Compound  Space group  System  Method  Remark  Result
wurtzite GaN  P63mc  Be on Ga's site, charge -1, no free-carrier scattering, 1e20 defects/cm³  PBEsol (partly with r2SCAN force constants) + T-matrix and Boltzmann transport  the same calculation in r2SCAN missed its lab check on dopants that give free carriers  mean phonon-defect scattering rate from the mass change alone (1 THz) 0.035 ns⁻¹; mean phonon-defect scattering rate from the mass change alone (1.5 THz) 0.17 ns⁻¹; mean phonon-defect scattering rate from the mass change alone (2 THz) 0.51 ns⁻¹; mean phonon-defect scattering rate from the mass change alone (3 THz) 2.3 ns⁻¹; mean phonon-defect scattering rate from the mass change alone (4 THz) 7.7 ns⁻¹; mean phonon-defect scattering rate from the mass change alone (6 THz) 47 ns⁻¹
gas-phase reaction MoCl5 + Si(NH2)(OSiH3)3 → Mo(NHSi(OSiH3)3)Cl4 + HCl  -  second reactant: a molecular model of an amino group on oxide; surface modeled: silicon oxynitride  ωB97M-V//ωB97X-D3(BJ)  not checked against measurements  reaction enthalpy at 298 K -36.2 kJ/mol; Gibbs energy of reaction at 100 °C and 1 bar -10.9 kJ/mol; Gibbs energy of reaction at 200 °C and 1 bar -4.0 kJ/mol; Gibbs energy of reaction at 300 °C and 1 bar 2.8 kJ/mol; Gibbs energy of reaction at 400 °C and 1 bar 9.5 kJ/mol
gaseous CoOBr2  -  name: dibromooxocobalt  ωB97M-V without VV10//ωB97X-D3(BJ)  -  dipole moment 0.67 D
amorphous In-Ga-O with In:Ga = 1:2  -  O atom (bonded to 1 In and 2 Ga at 1.89 to 2.05 Å), quenched sample no. 2, free of defects  LAK on r2SCAN geometries  such values missed their lab check; a learned potential made the glass  quadrupole coupling C_Q of ¹⁷O 4.63 MHz
an isolated pair of neutral Br and Hf atoms  -  lowest electronic state found, head-on collision, by centre-of-mass energy  scalar-relativistic LDA  not checked against measurements  distance of closest approach (at 300 eV) 0.910 Å; distance of closest approach (at 1000 eV) 0.674 Å; distance of closest approach (at 3000 eV) 0.4982 Å
clean W(110)  -  reaction MoCp2H2 → C10H11Mo* + H* (by C-H scission; MoCp2H2 = bis(cyclopentadienyl)dihydridomolybdenum) at a full inhibitor layer of (dimethylamino)trimethylsilane (bound by SiMe3(NMe2) → SiC5H14N* + ½ H2; 2.0 per nm²), surface cell area 1.48 nm²  rev-vdW-DF2//r2SCAN+rVV10  not checked against measurements; other bonds change too; the inhibitors move aside, over an unknown barrier; the top may be a constrained point on the way into the layer  transition-state energy (relative to the separated reactants) 1.72 eV
the gas-phase reaction AlPhCl2 → AlCl2 + Ph  -  -  r2SCAN-D4//PBE0-D3(BJ)  not checked against measurements  bond dissociation enthalpy at 298 K 361.8 kJ/mol
Al2Sc  Fd-3m, no. 227  antisite Al on the Sc sublattice  PBEsol + dilute-defect thermodynamics  not checked against measurements  effective (Arrhenius) formation energy at 300 °C (stoichiometric crystal) 1.42 eV; effective (Arrhenius) formation energy at 300 °C (0.2 at.% excess Al) 0.00 eV; effective (Arrhenius) formation energy at 300 °C (0.2 at.% excess Sc) 2.84 eV
gas-phase reaction TaHCl4 → TaCl4 + H  -  -  PBE0-D3(BJ)  -  Ta-H distance to the leaving ligand in the reactant 1.722 Å; total Wiberg-Mayer bond order to the leaving ligand 0.84; relaxed force constant of the bond that breaks 228 N/m; Bader charge on the leaving ligand in the reactant -0.34 e; electronic dissociation energy to unrelaxed fragments 286 kJ/mol
Si2N2O  Cmc2_1, no. 36  H interstitial defect neighboring a P atom occupying a Si lattice site, charge -2, atom: O with 1 Si at 1.55 Å, 1.6 Å from the defect  PBEsol ΔSCF on r2SCAN geometries  such values missed their lab check  core-level O 1s binding-energy shift (relative to the perfect crystal) -4.35 eV
an isolated pair of neutral Mo and Sn atoms  -  lowest electronic state found  scalar-relativistic r2SCAN  -  highest occupied orbital energy (0.8 Å apart) -4.57 eV; highest occupied orbital energy (0.9 Å apart) -4.63 eV; highest occupied orbital energy (1 Å apart) -4.65 eV; highest occupied orbital energy (1.1 Å apart) -4.73 eV; highest occupied orbital energy (1.2 Å apart) -4.44 eV; highest occupied orbital energy (1.3 Å apart) -3.68 eV
ZrO2 glass  -  one H2 molecule, guest in the most stable position of one cell, its centre 2.15 Å from the nearest atom of the empty glass, nearest guest–host pair H–O at 1.98 Å  PBE0-D3(BJ) on r2SCAN+rVV10 geometries  not checked against measurements; a learned potential made the glass; for the intact gas, which may also react with the glass  solution energy (from the free gas, negative if bound) 0.28 eV
the gas-phase reaction ZrBr4 → ZrBr3 + Br  -  -  a collision-limit estimate on CCSD(T)//PBE0-D3(BJ) with Lindemann falloff  not checked against measurements  log10 of an upper bound on the rate constant in s⁻¹ (300 °C, in 100 Pa of N2) -20.1
polar o-phase (Pca21) HfO2 (110) film with 8 layers of metal ions and vacuum on both sides  -  polar axis: c, adsorbed HF: 3 per face, cell area: 36 Å²  LDA on r2SCAN+rVV10 geometries  not checked against measurements  surface energy (mean of both faces, relative to the crystal and free HF at 0 K) -1.21 J/m²; energy relative to the bulk monoclinic (P21/c) phase and free HF at 0 K -295.2 meV per cation; energy of the crystal that it was cut from relative to the bulk monoclinic (P21/c) phase 48.6 meV per cation; energy change from the bare film (per HF taken up, negative if favorable) -2.339 eV
C  Fd-3m, no. 227  intrinsic SF on (111), 10×10²⁰ e⁻/cm³ in the conduction band  r²SCAN  not checked against measurements  fault energy 342 mJ/m²
platinum replacing one molybdenum atom 2.3 Å below the tetragonal MoSi2(110) surface terminated by molybdenum and silicon  -  -  RPBE on rescaled rev-vdW-DF2 geometries  the same calculation in rev-vdW-DF2 missed its lab check on pure metals  substitution energy (Pt taken from solid Pt, Mo returned to solid Mo) 1.43 eV; segregation energy (from the like site 4.6 Å deep, negative if this site is favored) -0.43 eV
Rh(CH2CHCHCH)Cp adsorbed on Rh(111)  -  -  RPBE//rev-vdW-DF2  the same calculation in rev-vdW-DF2 missed its lab check  formation energy (against Rh(s), CH4(g) and H2(g)) 10.87 eV
a-HfO2/a-SiO2 between TiN(001) electrodes with 1.7 extra O atoms per nm²  -  Ti atom (bonded to 1 O at 1.70 Å and 5 N at 2.13 to 2.47 Å; bonded to the added O; 0.3 Å outside the electrode's outer plane against the amorphous SiO2) at interstitial O (2.0 Å into the amorphous SiO2 from the electrode's outer plane) in a stack  PBEsol ΔSCF on r2SCAN geometries  atoms' shifts narrowly missed their lab check; one small model of the interface  core-level Ti 2p3/2 binding energy (from the Fermi level, calibrated to one measured line) 456.22 eV; core-level Ti 2p binding-energy shift (relative to the mean line inside the electrode without the defect) 0.65 eV; initial-state part of the Ti 2p shift (relative to the mean line inside the electrode without the defect) 0.11 eV; final-state (screening) part of the Ti 2p shift (relative to the mean line inside the electrode without the defect) 0.54 eV
amorphous In-Ga-O with In:Ga = 3:1  -  In atom (with a share of the trapped electrons; neighbours O at 2.15, 2.15, 2.16, 2.30 and 2.44 Å; nearest metal In at 3.12 Å; 4.74 Å from the defect) at interstitial H (charge -1; as a hydroxyl; nearest metals In at 2.6 Å, In at 2.6 Å, In at 3.2 Å, Ga at 3.2 Å and In at 3.3 Å)  LAK on r2SCAN geometries  such values missed their lab check, which had only other elements; a learned potential made the glass; it may ionize in a larger cell; metals trap two of the electrons, and in HSE06 such forms are almost never as stable as charge +1; the sign means little, as η is near 1  quadrupole coupling C_Q of ¹¹⁵In -94 MHz; field-gradient asymmetry η 0.67
a free-standing (-111) film of 6 cation layers cut from monoclinic (P21/c) HfO2  -  bare, doped with 2 Gd for Hf and 1 O vacancy per 44 Å² cell, dopants in the second cation layer  one-shot HSE06 on r2SCAN+rVV10 orbitals and geometries  the same calculation in r2SCAN+rVV10 missed its lab check  segregation energy from the film's middle (negative if favorable) -0.344 eV per Gd
Ga0.75Sc0.25N (wurtzite), Al content 25% of cation sites  -  stress-free, single Ga24Sc12Al12N48 special quasirandom structure, collective polarization reversal through the hexagonal-BN-like intermediate  r2SCAN+rVV10  this method missed its lab check; real films switch at far lower fields  intrinsic coercive field from the path's steepest slope (forward) 23.9 MV/cm; intrinsic coercive field from the path's steepest slope (backward) 23.7 MV/cm
isolated neutral Ni–Ta atom pair  -  lowest electronic state found, relative to the separated-atom limit  scalar-relativistic LDA  not checked against measurements; lacks spin-orbit coupling, which matters here  interaction energy (1 Å apart) 129.0 eV; interaction energy (1.1 Å apart) 75.06 eV; interaction energy (1.2 Å apart) 42.67 eV; interaction energy (1.3 Å apart) 23.21 eV; interaction energy (1.4 Å apart) 11.51 eV; interaction energy (1.5 Å apart) 4.544 eV
bare amorphous Al2O3  -  surface O atom (bonded to 2 Al, and to Hf of the adsorbate; 0.2 Å above the adsorbate-free surface's top heavy atom; one of 2 alike) beside intact adsorbed HfCl4, coverage 0.90 per nm²  r2SCAN ΔSCF on r2SCAN+rVV10 geometries  its lab check passed, but had no case like this; one small patch, and a learned potential made the glass; at best metastable, as a reacted form is lower  core-level O 1s binding energy (from the vacuum level of the adsorbate-free surface, calibrated to one measured line) 536.77 eV; core-level O 1s binding-energy shift (relative to the substrate's own line) -0.10 eV; initial-state part of the O 1s shift (relative to the substrate's own line) 0.21 eV; final-state (screening) part of the O 1s shift (relative to the substrate's own line) -0.31 eV
amorphous Ga-Zn oxide (Ga:Zn = 1:1)  -  nearest metal to an H on metal at interstitial H (charge -1)  HSE06 ΔSCF on r2SCAN geometries  not checked against measurements; a learned potential made the glass; some sites include a lasting rearrangement of the glass; most sites probably have a lower form  scatter (1σ) of the core-level Zn 2p binding-energy shift (over 6 sites where that is Zn) 0.35 eV